DFT results

triclinic AsBO6Si (P1, triclinic); r2SCAN+rVV10; shear elastic modulus 56 GPa; Young's modulus 133 GPa